First-principles data

At the r2SCAN meta-GGA level, an O vacancy near the SiO2/4H-SiC(11-20) interface (1.7 Å from interface 2 in a-SiO2, coordinated by 2 Si) (remark: one site in one model; shallow levels aren't counted; the defect moves or rebonds away from this site) shows a favored charge state with the Fermi energy at the 4H-SiC VBM of 2 e and a stable charge q for a Fermi energy at the 4H-SiC conduction-band edge of 0.00 e.